Computed values

Task: estimate the rev-vdW-DF2 result for AlH$_{2}$(CH$_{3}$) on η2-CuAl(001) with mixed Al/Cu termination (cell axes ordered b < c < a).
Answer: ΔE$_{ZPE}$,ads 0.09 eV, Bader charge on the adsorbate (net) -0.54 e, ΔΦ upon adsorption (1 adsorbate per 1.23 nm²) 0.06 eV and highest harmonic wavenumber of the adsorbate 3018 cm-1

Q: What does rev-vdW-DF2 give for CH$_{3}$NC(CH$_{3}$)NCH$_{2}$(ads) on Ni$_{2}$Al$_{3}$(10$\bar{1}$1) with Al termination?
A: The ΔE$_{ZPE}$,ads is 0.07 eV, the Bader charge on the adsorbate (net) is -1.63 e, the ΔΦ upon adsorption (1 adsorbate per 1.21 nm²) is -0.58 eV and the highest harmonic wavenumber of the adsorbate is 3062 cm-1.

Task: estimate the rev-vdW-DF2 result for N$_{2}$(ads) on NiAl(100) with Al termination.
Answer: ΔE$_{ZPE}$,ads 0.04 eV, Bader charge on the adsorbate (net) -2.62 e, ΔΦ upon adsorption (1 adsorbate per 1.0 nm²) 0.13 eV and highest harmonic wavenumber of the adsorbate 839 cm-1

Q: What does rev-vdW-DF2 give for Mo(C6H6)2 adsorbed on Si-terminated Mo5Si3(110)?
A: The ΔE$_{ZPE}$,ads is 0.04 eV, the Bader charge on the adsorbate (net) is 0.38 e, the ΔΦ upon adsorption (1 adsorbate per 1.68 nm²) is -1.32 eV and the highest harmonic wavenumber of the adsorbate is 3098 cm-1.